Simulation summary

HSE run on Ag₂AlInO₄ (space group No. 12) (remark: doubtful: it includes the strain energy of another functional's geometry) finished: energy of mixing from AgAlO2 and AgInO2 in the R-3m structure = 58.71 meV/atom